At the SevenNet-0 (machine-learned potential) level, a neutral C interstitial in BaCu2GaS4 (I-42m) (32-atom cell, from the pure elements) shows an E_f of 2.16 eV.